Calculated properties

We ran RPBE//r²SCAN+rVV10 on the etch step (*O)2SiF2 + HF(g) → (*O)SiF3 + *OH (HF breaking the Si-O back bond) on α-quartz SiO2(0001) with 9.7 OH per nm², all in geminal Si(OH)2 pairs (1.44 nm² cell) (remark: r2SCAN+rVV10 missed its lab check on barriers; a higher saddle may lie on the way) and found that its energy barrier from the adsorbed state is 1.62 eV, its transition-state energy vs. reactants at infinite separation is 1.26 eV and its activation energy of the reverse reaction is 0.98 eV.
When an In atom (bonded to 5 O; 3.37 Å from the defect) at an O vacancy holding one H (charge -1; as H on metal; the missing O was bonded to 2 In and 1 Zn; nearest metals Ga at 1.1 Å, Zn at 1.8 Å, Zn at 2.0 Å, In at 3.3 Å and Zn at 3.4 Å) in amorphous In-Ga-Zn oxide (In:Ga:Zn = 3:1:1) is calculated with r²SCAN (remark: not checked against measurements; a learned potential made the glass; it may ionize in a larger cell; metals trap two of the electrons, and in HSE06 such forms are almost never as stable as charge +1; without the cell's charged background, about 0.2 eV higher per unit of positive charge; with the core hole its sign may differ), the In 1s BE shift (initial state only) vs. mean In BE of the defect-free film is 0.10 eV and the initial-state ΔBE(In 1s) vs. the same atom without the defect is -0.02 eV.